Computed values

stishovite (SiO2) in P42/mnm, neutral vacant Si site, 24 atoms per supercell by PBE+D3(BJ) (remark: doubtful: the moment doesn't fit the electron count, so bands are partly filled on this k-mesh) → net spin moment of the cell 3.18 μB, largest spin moment on one atom 0.338 μB
1T-HfS2, 2D sheet, 4L by LDA → ionization energy 6.48 eV
CdBiS2Br in C2/m, (110) surface, 7.8 Å film by revPBE → surface energy 0.20 J/m2
Sn2S2TeSe, 2D sheet by PET-OMAD-S (machine-learned potential) (remark: doubtful: the cell and its end members may not have kept one structure) → energy of mixing from SnSSe and SnSTe as such sheets 2.305 meV/atom
LiNbF6 in R-3, neutral vacant Li site, 32 atoms per supercell by PBEsol → mean outward shift of the defect site's first shell of neighbours 0.045 Å, largest shift of a host atom 0.143 Å
LaNi2Ge2 in I4/mmm, (100) slab, 8.3 Å thick layer by r2SCAN → work function 3.95 eV
Pt3Ge2 in Cmcm by RPBE → density of states within about 0.4 eV of the Fermi level 0.398 states/eV per atom
SrBiO2I in Cmcm, (100) surface, 8.8 Å film by r2SCAN → calculated smallest direct gap 1.365 eV
MoS2, I substituting for S in a sheet, 12.5% I by r2SCAN (remark: doubtful) → work function 4.64 eV
LaLuO3 in P21/m, (100) slab, 11.9 Å thick layer by TPSS → ionization energy 5.21 eV
corundum-type Co2O3 by r2SCAN (remark: doubtful) → mean electron effective mass 2.99 m_e
Ag in R-3m, (11-20) surface, 5.7 Å film by SCC-DFTB (tight binding) → density of states within about 0.2 eV of the Fermi level 0.366 states/eV per atom
Mo2V2SeTe7 in P3m1, neutral Mo vacancy (site 1 of 2), 36-atom cell by r²SCAN+rVV10 → density of states within about 0.4 eV of the Fermi level 0.417 states/eV per atom, spin polarisation near the Fermi level 27.94 %, net spin moment of the cell 8.774 μB, largest spin moment on one atom 1.196 μB
GeSe2 in Fdd2 by LAK → mean electron effective mass 1.23 m_e
GdLi in Pm-3m, (110) slab, 5.2 Å thick layer by PW91 (remark: doubtful) → density of states within about 0.2 eV of the Fermi level 1.249 states/eV per atom, spin polarisation near the Fermi level -1.11 %
ZrSe2 in P-3m1, Lu incorporated on the Zr sublattice, 25% Lu doping, +0.75% biaxial strain in the (0001) plane by PBE → calculated gap between filled and empty levels 0.000 eV